Computed values

According to DFT (r2SCAN), polar orthorhombic (Pca21) HfO2 with uncompensated vacancies on 3.12% of the O sites ((111) film at -2% biaxial strain, Hf32O62 cell, uniform polarization reversal through the tetragonal structure) (remark: the same calculation in r2SCAN+rVV10 missed its lab check; real films switch at far lower fields) has an intrinsic coercive field from the path's steepest slope (forward) of 14.3 MV/cm and an intrinsic coercive field from the path's steepest slope (backward) of 14.5 MV/cm. At the r2SCAN+rVV10 level, polar orthorhombic (Pca21) HfO2 with Gd on 6.25% of the cation sites, Ti on 3.12% of the cation sites and compensating vacancies on 1.56% of the O sites (stress-free, one quasi-random Hf29Gd2TiO63 cell, uniform polarization reversal with the polar and spacer layers swapping roles) (remark: this method missed its lab check; another path to the same state is lower; real films switch at far lower fields) shows an intrinsic coercive field from the path's steepest slope (forward) of 14.8 MV/cm and an intrinsic coercive field from the path's steepest slope (backward) of 13.7 MV/cm. At the DFT (r2SCAN) level, ZrO2 in the polar orthorhombic Pca2_1 structure doped with Ge at 3.12% of cation sites and containing uncompensated O vacancies at 3.12% of O sites (stress-free, one quasi-random Zr31GeO62 cell, uniform polarization reversal through the tetragonal structure) (remark: the same calculation in r2SCAN+rVV10 missed its lab check; real films switch at far lower fields) shows an intrinsic coercive field from the path's steepest slope (forward) of 8.1 MV/cm and an intrinsic coercive field from the path's steepest slope (backward) of 4.9 MV/cm. According to DFT-PBEsol, silicon-doped HfO2 in the polar Pca2_1 phase, Si on 6.25% of cation sites ((001) film at -1% biaxial strain, one quasi-random Hf30Si2O64 cell, uniform polarization reversal with oxygen crossing the cation planes, through Pbcm) (remark: the same calculation in r2SCAN+rVV10 missed its lab check; real films switch at far lower fields) has an intrinsic coercive field from the path's steepest slope (forward) of 19.3 MV/cm and an intrinsic coercive field from the path's steepest slope (backward) of 19.1 MV/cm. At the DFT (r2SCAN) level, Gd,Ga-codoped polar orthorhombic (Pca2_1) ZrO2 with Gd on 3.12% and Ga on 3.12% of the cation sites and compensating vacancies on 1.56% of the O sites (stress-free, one quasi-random Zr30GdGaO63 cell, uniform polarization reversal with oxygen crossing the cation planes, through Pbcm) (remark: the same calculation in r2SCAN+rVV10 missed its lab check; real films switch at far lower fields) shows an intrinsic coercive field from the path's steepest slope (forward) of 13.9 MV/cm and an intrinsic coercive field from the path's steepest slope (backward) of 13.3 MV/cm. According to DFT (r2SCAN), polar orthorhombic (Pca21) ZrO2 with Gd on 6.25% of the cation sites and compensating vacancies on 1.56% of the O sites ((111) film at +1% biaxial strain, one quasi-random Zr30Gd2O63 cell, uniform polarization reversal through the tetragonal structure) (remark: the same calculation in r2SCAN+rVV10 missed its lab check; the tetragonal structure is distorted; real films switch at far lower fields) has an intrinsic coercive field from the path's steepest slope (forward) of 7.0 MV/cm and an intrinsic coercive field from the path's steepest slope (backward) of 4.9 MV/cm. At the DFT-PBEsol level, polar orthorhombic (Pca21) HfO2 ((001) film at -2% biaxial strain, uniform polarization reversal with oxygen crossing the cation planes, through Pbcm) (remark: the same calculation in r2SCAN+rVV10 missed its lab check; real films switch at far lower fields) shows an intrinsic coercive field from the path's steepest slope (forward) of 18.6 MV/cm and an intrinsic coercive field from the path's steepest slope (backward) of 18.6 MV/cm. At the DFT-PBEsol level, wurtzite-type Al0.83Sc0.17N with indium substituted on 8.33% of the cation sites (stress-free, one quasi-random Al36Sc8In4N48 cell, uniform polarization reversal through the layered hexagonal structure) (remark: the same calculation in r2SCAN+rVV10 missed its lab check; real films switch at far lower fields) shows an intrinsic coercive field from the path's steepest slope (forward) of 20.0 MV/cm and an intrinsic coercive field from the path's steepest slope (backward) of 19.5 MV/cm. According to DFT-PBEsol, the polar Pca2₁ phase of ZrO2 with 3.12 cat.% Ca and 3.12 cat.% Mo (stress-free, one quasi-random Zr30CaMoO64 cell, uniform polarization reversal with oxygen crossing the cation planes, through Pbcm) (remark: the same calculation in r2SCAN+rVV10 missed its lab check; real films switch at far lower fields) has an intrinsic coercive field from the path's steepest slope (forward) of 14.9 MV/cm and an intrinsic coercive field from the path's steepest slope (backward) of 15.5 MV/cm. According to DFT-PBEsol, polar orthorhombic (Pca21) Hf0.5Zr0.5O2 ((001) film at +1% biaxial strain, one quasi-random Hf16Zr16O64 cell, uniform polarization reversal with oxygen crossing the cation planes, through Pbcm) (remark: the same calculation in r2SCAN+rVV10 missed its lab check; real films switch at far lower fields) has an intrinsic coercive field from the path's steepest slope (forward) of 15.9 MV/cm and an intrinsic coercive field from the path's steepest slope (backward) of 15.9 MV/cm. At the DFT-PBEsol level, wurtzite-type AlN with boron substituted on 16.7% of the cation sites ((0001) film at 0% biaxial strain, one quasi-random Al40B8N48 cell, uniform polarization reversal through the layered hexagonal structure) (remark: the same calculation in r2SCAN+rVV10 missed its lab check; real films switch at far lower fields) shows an intrinsic coercive field from the path's steepest slope (forward) of 36.2 MV/cm and an intrinsic coercive field from the path's steepest slope (backward) of 36.3 MV/cm. According to DFT-PBEsol, Y,Si-codoped polar orthorhombic (Pca2_1) HfO2 with Y on 6.25% and Si on 3.12% of the cation sites and compensating vacancies on 1.56% of the O sites (stress-free, one quasi-random Hf29Y2SiO63 cell, uniform polarization reversal with the polar and spacer layers swapping roles) (remark: the same calculation in r2SCAN+rVV10 missed its lab check; includes an atom's hop to another site; another path to the same state is lower; real films switch at far lower fields) has an intrinsic coercive field from the path's steepest slope (forward) of 16.3 MV/cm and an intrinsic coercive field from the path's steepest slope (backward) of 12.0 MV/cm.